Calculated properties

Crystal  Space group  Case  Method  Remark  Calculated bandgap narrowing [eV]  ΔE_VBM (E_VBM minus that of the perfect crystal) [eV]  CBM shift relative to the perfect crystal [eV]
SiC  P63mc, #186  single Shockley stacking fault (1SSF) (3,1) on the (0001) plane, 4H polytype, Zhdanov numbers counted towards the Si face, under 2% tensile biaxial strain in the plane, repeated every 50 Å  TASK on r2SCAN geometries  not checked against measurements; a shift away from the gap comes only from the repetition  0.304  -0.007  -0.312
InSb  F-43m, #216  embedded four-layer slab with hexagonal stacking on (111), both faces together, repeated every 61 Å  HSE06 on r2SCAN geometries  not checked against measurements; the cell has little or no gap; a shift away from the gap comes only from the repetition  0.003  0.018  0.015
InP  F-43m, #216  CTB on (111), a rotation twin, repeated every 34 Å  r2SCAN  not checked against measurements; a shift away from the gap comes only from the repetition  -0.005  0.005  0.010
Si  Fd-3m, #227  embedded four-layer slab with hexagonal stacking on (111), both faces together, repeated every 50 Å  r2SCAN  not checked against measurements; a shift away from the gap comes only from the repetition  0.093  0.134  0.040
AlAs  F-43m, #216  (111) ISF, under 3% tensile strain along the plane's normal, counting the work against that constant stress, repeated every 47 Å  HSE06 on r2SCAN geometries  not checked against measurements; a shift away from the gap comes only from the repetition  -0.009  0.024  0.033